Computed values

When a Cl atom (in C3H7Cl3MoO; bonded to Mo; accepting an H bond from O; one of 3 alike) of the adsorbed product of the step O-MoCl4* + iPrOH → O-MoCl3(OiPr)* + HCl (earlier: MoCl5 binds at O-H and loses Cl as HCl) on α-cristobalite SiO2(101) surface with 4.9 single silanol groups per nm² (coverage 0.61 per nm²) is calculated with HSE06 ΔSCF on r2SCAN+rVV10 geometries (remark: not checked against measurements; the product may have lower forms), the Cl 2p3/2 BE shift (reference: Cl attached to H in HCl vapor) is -2.91 eV.
When a Cl atom (bonded to 3 Ru of the surface) of adsorbed atomic Cl on adsorbate-free Ru(0001) (coverage 0.99 per nm²) is calculated with r2SCAN ΔSCF on r2SCAN+rVV10 geometries (remark: not checked against measurements), the Cl 2p3/2 binding energy plus the adsorbate-free surface's work function minus the 2p3/2 binding energy of Cl bonded to H in gaseous HCl is -3.49 eV, the Cl 2p3/2 initial-state shift vs. H-bound Cl in HCl(g), adsorbate-free surface work function added is 1.03 eV and the final-state contribution to the Cl 2p3/2 core-level shift relative to Cl bonded to H in gas-phase HCl, with the work function of the adsorbate-free surface added is -4.52 eV.
We ran r2SCAN ΔSCF on r2SCAN+rVV10 geometries on a Cl atom (bonded to Hf, and to Al of the surface) of intact adsorbed HfCl4 on amorphous Al2O3 surface with OH at an areal density of 7.2 nm⁻² (coverage 0.90 per nm²) (remark: not checked against measurements; one small patch, and a learned potential made the glass; the surface is metastable, as it has a lower form; a bond of the surface opens) and found that its Cl 2p3/2 BE shift (reference: Cl attached to Hf in HfCl4 vapor) is -2.38 eV, its Cl 2p3/2 binding-energy shift excluding final-state relaxation, relative to Cl bound to Hf in gaseous HfCl4 is -1.54 eV and its core-hole screening part of the Cl 2p3/2 CLS relative to Cl bonded to Hf in an isolated HfCl4 molecule is -0.84 eV.
We ran HSE06 ΔSCF on r2SCAN+rVV10 geometries on a Cl atom (bonded to Si of the surface) of reacted HCl (split into Cl (on Si) and H (on Si)) on bare (100)-oriented silicon surface with asymmetric dimers in a primitive (2×2) pattern (coverage 0.85 per nm²) (remark: not checked against measurements; other products may be lower) and found that its Cl 2p3/2 BE shift (reference: Cl attached to H in HCl vapor) is -3.44 eV.
We ran r2SCAN ΔSCF on r2SCAN+rVV10 geometries on a Cl atom (in AlCl2; bonded to Al, and to Ni of the surface) of reacted AlMeCl2 (split into AlCl2 (on Ni and Si) and CH3 (on Si)) on clean NiSi(010) slab (Miller indices referred to the Pnma cell with b shortest) (coverage 0.89 per nm²) (remark: not checked against measurements; the thin slab distorts; the surface is metastable, as it has a lower form; other products may be lower) and found that its core-level Cl 2p3/2 binding-energy shift (relative to Cl bonded to Al in gaseous AlMeCl2, after adding the adsorbate-free surface's work function) is -2.65 eV, its initial-state part of the Cl 2p3/2 shift (relative to Cl bonded to Al in gaseous AlMeCl2, after adding the adsorbate-free surface's work function) is 0.08 eV and its final-state (screening) part of the Cl 2p3/2 shift (relative to Cl bonded to Al in gaseous AlMeCl2, after adding the adsorbate-free surface's work function) is -2.73 eV.
We ran PBEsol ΔSCF on r2SCAN+rVV10 geometries on a Cl atom (bonded to Ti, and to Mo of the surface; one of 2 alike) of intact adsorbed TiCl4 on bare Mo(110) (coverage 0.89 per nm²) (remark: not checked against measurements; partly dissociated, with a bond stretched by over 18%; at best metastable, as a reacted form is lower) and found that its Cl 2p3/2 binding energy plus the adsorbate-free surface's work function minus the 2p3/2 binding energy of Cl bonded to Ti in gaseous TiCl4 is -2.35 eV.
When a Cl atom (in ClMoO2; bonded to Mo, and to Zn of the surface) of the adsorbed product of the step MoO2Cl2 → MoO2Cl* + Cl* on bare wurtzite ZnO(10-10) (coverage 0.75 per nm²) is calculated with r2SCAN ΔSCF on r2SCAN+rVV10 geometries (remark: not checked against measurements; the product may have lower forms), the Cl 2p3/2 BE shift (reference: Cl attached to Mo in MoO2Cl2 vapor) is -2.23 eV, the Cl 2p3/2 binding-energy shift excluding final-state relaxation, relative to Cl bound to Mo in gaseous MoO2Cl2 is -0.81 eV and the core-hole screening part of the Cl 2p3/2 CLS relative to Cl bonded to Mo in an isolated MoO2Cl2 molecule is -1.42 eV.
When a Cl atom (in Cl5W; bonded to W) of reacted WCl6 (split into Cl5W (on Ir) and Cl (on Ir)) on bare Ir(111) (coverage 0.98 per nm²) is calculated with r2SCAN ΔSCF on r2SCAN+rVV10 geometries (remark: not checked against measurements; other products may be lower; a charge-transfer final state, so the main line may lie higher), the Cl 2p3/2 binding energy plus the adsorbate-free surface's work function minus the 2p3/2 binding energy of Cl bonded to W in gaseous WCl6 is -2.47 eV and the final-state contribution to the Cl 2p3/2 core-level shift relative to Cl bonded to W in gas-phase WCl6, with the work function of the adsorbate-free surface added is -1.83 eV.
We ran PBEsol ΔSCF on r2SCAN+rVV10 geometries on a Cl atom (in Cl3Hf; bonded to Hf) of the adsorbed product of the step HfCl4 → HfCl3* + Cl* on clean (111)-oriented Cu2O surface (coverage 0.81 per nm²) (remark: not checked against measurements; another termination may be more stable; the surface is metastable, as it has a lower form; the product may have lower forms; less sure, as electrons probably drifted into a level that the hole pulls down) and found that its Cl 2p3/2 BE shift (reference: Cl attached to Hf in HfCl4 vapor) is -2.59 eV.
We ran RPBE ΔSCF on r2SCAN+rVV10 geometries on a Cl atom (bonded to Si, and to Ti of the surface) of intact adsorbed SiMe3Cl on clean (100)-oriented TiN surface (coverage 0.86 per nm²) (remark: not checked against measurements; at best metastable, as a reacted form is lower; the hole is probably overscreened in this small cell) and found that its core-level Cl 2p3/2 binding-energy shift (relative to Cl bonded to Si in gaseous SiMe3Cl, after adding the adsorbate-free surface's work function) is -1.37 eV.
We ran RPBE ΔSCF on r2SCAN+rVV10 geometries on a Cl atom (in Cl3Zr; bonded to Zr, and to Si of the surface; one of 2 alike) of reacted ZrCl4 (split into Cl3Zr (on Co and Si) and Cl (on Co and Si)) on pristine CoSi2(111) terminated by a complete Si–Co–Si triple layer (coverage 0.91 per nm²) (remark: not checked against measurements; other products may be lower) and found that its Cl 2p3/2 binding energy plus the adsorbate-free surface's work function minus the 2p3/2 binding energy of Cl bonded to Zr in gaseous ZrCl4 is -2.07 eV.
We ran r2SCAN ΔSCF on r2SCAN+rVV10 geometries on a Cl atom (bonded to 3 La of the surface) of the adsorbed product of the step HfCl4 → HfCl3* + Cl* on clean hexagonal La2O3(0001) (coverage 0.83 per nm²) (remark: not checked against measurements; the product may have lower forms; a little less sure, as it converged slowly) and found that its Cl 2p3/2 BE shift (reference: Cl attached to Hf in HfCl4 vapor) is -3.69 eV and its core-hole screening part of the Cl 2p3/2 CLS relative to Cl bonded to Hf in an isolated HfCl4 molecule is -1.25 eV.